Simulation summary

## Ti3AlN4 in P-43m, neutral Ti-on-Al antisite, 32-atom cell
DFT (r2SCAN) results
average displacement of first-nearest-neighbor atoms away from the defect site: 0.120 Å
maximum atomic displacement in the host lattice: 0.120 Å

## SnGe2N4 in Pm, neutral Ge vacancy (site 4 of 4), 28-atom cell
DFT (PBE) results
average displacement of first-nearest-neighbor atoms away from the defect site: 0.046 Å
maximum atomic displacement in the host lattice: 0.469 Å

## sulvanite-type Cu$_{3}$TaSe$_{4}$, neutral vacant Ta site (Va$_{\mathrm{Ta}}$), 32-atom supercell
DFT (r2SCAN) results
average displacement of first-nearest-neighbor atoms away from the defect site: -0.143 Å
maximum atomic displacement in the host lattice: 0.143 Å

## La$_{2}$Y$_{2}$Lu$_{2}$O$_{9}$ in P3m1, No. 156, neutral Lu antisite on the Y site (Lu$_{\mathrm{Y}}$) (site 1 of 2), 45-atom supercell
DFT (PBE) results
average displacement of first-nearest-neighbor atoms away from the defect site: -0.050 Å
maximum atomic displacement in the host lattice: 0.127 Å

## ordered Ge$_{0.25}$Si$_{0.75}$O$_{2}$ in C2, No. 5, neutral vacant O site (Va$_{\mathrm{O}}$) (site 3 of 4), 24-atom supercell
DFT (PBEsol) results
average displacement of first-nearest-neighbor atoms away from the defect site: -0.299 Å
maximum atomic displacement in the host lattice: 0.810 Å

## HfTiO4 in Pmn21, neutral Ti vacancy, 24-atom cell
DFT (PBE) results
average displacement of first-nearest-neighbor atoms away from the defect site: 0.400 Å
maximum atomic displacement in the host lattice: 1.250 Å

## ordered Hg$_{2}$Sn$_{0.5}$Ge$_{0.5}$Se$_{4}$ in C2, No. 5, neutral Hg antisite on the Se site (Hg$_{\mathrm{Se}}$) (site 2 of 4), 28-atom supercell
DFT (PBE) results
average displacement of first-nearest-neighbor atoms away from the defect site: 0.276 Å
maximum atomic displacement in the host lattice: 0.548 Å

## CdHfO$_{3}$ in R3c, No. 161, neutral vacant O site (Va$_{\mathrm{O}}$), 70-atom supercell
DFT (PBEsol) results
average displacement of first-nearest-neighbor atoms away from the defect site: -0.087 Å
maximum atomic displacement in the host lattice: 0.622 Å

## A15 Zr3Sn in Pm-3n, neutral Zr vacancy, 32-atom cell
DFT (PBEsol) results
average displacement of first-nearest-neighbor atoms away from the defect site: -0.012 Å
maximum atomic displacement in the host lattice: 0.256 Å

## AsFe$_{2}$SbO$_{6}$ in R3m, No. 160, neutral vacant O site (Va$_{\mathrm{O}}$) (2-fold site), 30-atom supercell
DFT (PBE) results
average displacement of first-nearest-neighbor atoms away from the defect site: 0.498 Å
maximum atomic displacement in the host lattice: 0.801 Å

## ordered Mg$_{0.25}$Cd$_{0.25}$Zn$_{0.5}$O in Pm, No. 6, neutral vacant Mg site (Va$_{\mathrm{Mg}}$), 32-atom supercell
DFT (PBEsol) results
average displacement of first-nearest-neighbor atoms away from the defect site: 0.440 Å
maximum atomic displacement in the host lattice: 0.964 Å

## GeSSe in P3m1, No. 156, neutral vacant Se site (Va$_{\mathrm{Se}}$) (site 1 of 2), 24-atom supercell
PBE+D3(BJ) results
average displacement of first-nearest-neighbor atoms away from the defect site: 0.085 Å
maximum atomic displacement in the host lattice: 0.086 Å